the gas-phase dissociation W(CO)5(PMe3) → W(CO)5 + PMe3 by B2GP-PLYP-D3(BJ)//ωB97X-D3(BJ) (remark: not checked against measurements) -> bond dissociation energy at 0 K 2.56 eV
reaction [Au(C₂H₃N₃)(H₂O)]⁺(aq) ⇌ [Au(C₂H₃N₃)(OH)](aq) + H⁺(aq), ligand, in any protonation state: 1,2,4-triazole by r2SCAN-D4/SMD//B3LYP-D4 with no outer waters and a literature proton hydration energy (remark: the same calculation in ωB97M-V/SMD missed its lab check; the method's mean absolute error on like measurements is 4.0 log units) -> −log₁₀ Ka (T = 25 °C) 2.8
half-monolayer (2×1)-O structure on W(110), with O in threefold-coordinated hollows, after adsorbing F at an areal density of 10.6 × 10¹⁴ cm⁻², removal of one surface atom as WF5(g), A = 1.13 nm² per surface cell by RPBE//r2SCAN+rVV10 (remark: not checked against measurements; a rebuilt layer, which a real surface needn't reach; an upper bound) -> ΔE_rem (minimum over sites found, any ligands supplied by the surface) 1.04 eV
amorphous ternary oxide containing indium and gallium in a mole ratio of 1 to 2, O atom (bonded to 3 In and 1 Ga at 1.93 to 2.37 Å), non-defective cell, melt-quench realization 4 by HSE06 on r2SCAN geometries (remark: such values missed their lab check; a learned potential made the glass) -> nuclear quadrupole coupling constant C_Q of ¹⁷O 2.64 MHz
ferroelectric lithium niobate [R3c], nickel on the niobium site by G0W0 from r2SCAN + r2SCAN relaxation energies (remark: less sure for a partly filled d or f shell; the host's gap is unsure; not converged with the cell's size; not checked against measurements) -> (2+/+) double donor level above the valence band 1.27 eV, (+/-) transition level above the valence band 1.52 eV
Sc₂O₃ glass, one Ne atom by transition-state theory on r2SCAN on r2SCAN+rVV10 geometries (remark: not checked against measurements; a learned potential made the glass; uncertain by an order of magnitude or more; a real film may be far more permeable; in some cells one of the path's saddles is unconfirmed, so the barrier may be too low, or a lower path may be missing, or the gas only turns or shifts at the saddle) -> log10 P (P in mol m⁻¹ s⁻¹ Pa⁻¹, dilute gas, 25 °C, median of 5 cells) -60.3, log10 P (P in mol m⁻¹ s⁻¹ Pa⁻¹, dilute gas, 200 °C, median of 5 cells) -43.2, log10 P (P in mol m⁻¹ s⁻¹ Pa⁻¹, dilute gas, 400 °C, median of 5 cells) -34.5
monoclinic HfO₂(1̄11), starting from the bare surface, with 2 F put in place of O at 1.5 per nm², recoil ejection of HfF from the surface, 25.41 eV recoil along the outward surface normal applied to HfF as a unit, bridging ligands included, 6 Hf-O and 1 F-Hf surface bonds, Hf 1.93 Å beneath the topmost atom, 1.31 nm² supercell, T = 0 K, single MD trajectory, fragment taken as the kicked atoms with any ligands carried along, less any that detached by r2SCAN molecular dynamics -> kinetic energy of the departing fragment along the surface normal at t = 10.3 fs 23.63 eV, kinetic energy of the departing fragment along the surface normal at t = 21.68 fs 20.54 eV, kinetic energy of the departing fragment along the surface normal at t = 33.74 fs 17.63 eV, kinetic energy of the departing fragment along the surface normal at t = 46.84 fs 14.80 eV, kinetic energy of the departing fragment along the surface normal at t = 59.18 fs 12.67 eV, kinetic energy of the departing fragment along the surface normal at t = 73.9 fs 10.44 eV
β-Si3N4(0001) with 6.0 F and 6.0 NH per nm², etch step (*N)2(*NH)SiF + HCl(g) → (*N)(*NH)SiClF + *NH (HCl breaking the Si-N back bond (to *N)), 1.50 nm² cell by r2SCAN+rVV10 (remark: the saddle covers only a later part of the step) -> zero-point vibrational energy (ZPVE) correction to the barrier height from the adsorbed state 0.10 eV, ZPE correction to the transition-state energy relative to the separated reactants 0.14 eV